Formula  System  Theory  Result
diamond (C)  Ni in an interstitial position  r²SCAN  nearest-neighbor Ni-C distance (charge state +1) 1.65 Å; nearest-neighbor Ni-C distance (charge state 0) 1.71 Å
4H-SiC  substitutional Ni on the Si site, at the 2b Wyckoff position with 4 C nearest neighbours, average distance 1.89 Å  r²SCAN  nearest-neighbor Ni-C distance (charge state -1) 1.97 Å; Ni off-site displacement, q = -1 0.01 Å; nearest-neighbor Ni-C distance (charge state -2) 2.00 Å; Ni off-site displacement, q = -2 0.05 Å